[DD-RSH-CAM] ordered ZnSe0.25S0.75 (P-43m, #215), sulfur-site carbon, atomically ordered alloy: nearest-neighbour C–Zn distance, charge state 0 = 2.13 Å, C displacement from the ideal lattice site, charge state 0 = 0.01 Å, nearest-neighbour C–Zn distance, charge state -1 = 2.02 Å, C displacement from the ideal lattice site, charge state -1 = 0.01 Å, nearest-neighbour C–Zn distance, charge state -2 = 1.95 Å, C displacement from the ideal lattice site, charge state -2 = 0.00 Å